DFT results

At the PBEsol ΔSCF on HSE06 geometries level, a Si atom (bonded to 4 O at 1.61 to 1.63 Å; 5.2 Å from the defect's centre; 1.4 Å into the amorphous SiO2 from the interface) at interstitial H (charge 0; spin moment 1 μB; 0.9 Å into the amorphous SiO2 from the interface) in a stack of SiO2 on Si0.75Ge0.25(001) biaxially strained to the Si lattice constant (remark: atoms' shifts narrowly missed their lab check; one small model of the interface; the alloy is an ordered stand-in; the frozen core made Si's shifts 12% too large in test molecules) shows a Si 2p initial-state shift referenced to the same atom without the defect of -0.02 eV and a final-state component of the Si 2p CLS vs. the same atom in the defect-free cell of -0.02 eV.
At the PBEsol ΔSCF on HSE06 geometries level, a Si atom (bonded to 3 Si at 2.35 to 2.40 Å; 2.1 Å from the defect's centre; 7.6 Å into the Si from the other interface) at a Si vacancy (charge -1; spin moment 1 μB; 7.5 Å into the Si from the interface) in a stack of pseudomorphic Si0.75Ge0.25 on Si(001) (remark: atoms' shifts narrowly missed their lab check; one small model of the interface; the frozen core made Si's shifts 12% too large in test molecules; includes this model's interface dipole) shows a ΔE_init(Si 2p) relative to the mean binding energy inside defect-free Si0.75Ge0.25 of -0.43 eV.
According to PBEsol ΔSCF on HSE06 geometries, a Si atom (bonded to 1 H at 1.49 Å and 3 Si at 2.31 to 2.33 Å; bonded to the added H; 2.1 Å into the Si from the interface) at a Si vacancy with added H (charge 0; spin moment 1 μB; 3.0 Å into the Si from the interface) in a stack of SiO2 on (001) silicon (model 3) (remark: atoms' shifts narrowly missed their lab check; one small model of the interface; atoms move off their sites; the frozen core made Si's shifts 12% too large in test molecules) has a Si 2p initial-state shift referenced to the same atom without the defect of -0.20 eV and a final-state component of the Si 2p CLS vs. the same atom in the defect-free cell of 0.14 eV.